gaseous Si(SiCl3)(OMe)3 / PBE0-D3(BJ) / dipole moment: 1.09 D / HOMO energy: -7.83 eV / calculated HOMO-LUMO gap: 7.31 eV / zero-point energy: 355.3 kJ/mol / standard entropy at 298 K: 557 J/(mol K) / harmonic wavenumber of the strongest infrared band: 1148 cm-1
isolated system of one neutral vanadium atom and one neutral rhenium atom, lowest electronic state located, positive if the negative end points away from Re / scalar-relativistic r2SCAN / dipole moment (1.3 Å apart): -2.96 D / dipole moment (1.4 Å apart): -2.85 D / dipole moment (1.5 Å apart): -2.76 D / dipole moment (1.6 Å apart): -2.71 D / dipole moment (1.8 Å apart): -2.49 D
isolated system of one neutral boron atom and one neutral rubidium atom, lowest electronic state located, positive if the negative end points away from Rb / scalar-relativistic r2SCAN / dipole moment (0.125 Å apart): 0.72 D / dipole moment (0.15 Å apart): 0.59 D / dipole moment (0.2 Å apart): 0.49 D / dipole moment (0.25 Å apart): 0.52 D / dipole moment (0.3 Å apart): -0.37 D / dipole moment (0.35 Å apart): -0.93 D
gaseous C3H9Cl3N2Si (SMILES CN(C)N(C)[Si](Cl)(Cl)Cl), from the crystal with space group P21/c, 4 formula units per primitive cell / rev-vdW-DF2 / dipole moment: 3.70 D / lowest harmonic wavenumber: 42 cm-1 / mean Si-Cl bond length: 2.054 Å / mean Si-N bond length: 1.692 Å
gaseous NbMe5, name: pentamethylniobium / ωB97M-V without VV10//ωB97X-D3(BJ) / dipole moment: 1.23 D
an isolated pair of neutral Br and Pd atoms, lowest electronic state found, positive if the Pd end is positive / scalar-relativistic r2SCAN / dipole moment (2.2 Å apart): 3.82 D
gaseous RhH(EtCp)(SiH3)(CO) / ωB97X-D3(BJ) / dipole moment: 3.22 D
gaseous PdI, name: palladium monoiodide / ωB97M-V without VV10//ωB97X-D3(BJ) / dipole moment: 4.72 D
an isolated pair of neutral In and I atoms, lowest electronic state found, positive if the I end is positive / scalar-relativistic r2SCAN / dipole moment (1.4 Å apart): 2.57 D / dipole moment (1.5 Å apart): 2.54 D / dipole moment (1.6 Å apart): 2.47 D / dipole moment (1.8 Å apart): 2.10 D / dipole moment (2 Å apart): 1.38 D / dipole moment (2.2 Å apart): 0.36 D
an isolated pair of neutral O and Na atoms, lowest electronic state found, positive if the Na end is positive / scalar-relativistic r2SCAN / dipole moment (0.07 Å apart): 5.44 D / dipole moment (0.1 Å apart): 4.15 D / dipole moment (0.125 Å apart): 3.24 D / dipole moment (0.15 Å apart): -0.54 D / dipole moment (0.2 Å apart): -1.12 D / dipole moment (0.25 Å apart): -1.20 D
gaseous GeMe(OMe), name: methoxo(methyl)germanium / ωB97M-V without VV10//ωB97X-D3(BJ) / dipole moment: 0.58 D
gaseous Pd(acac)2, from the crystal with space group P21/c, 2 formula units per primitive cell / rev-vdW-DF2 / dipole moment: 0.00 D / lowest harmonic wavenumber: 35 cm-1 / mean Pd-O bond length: 1.990 Å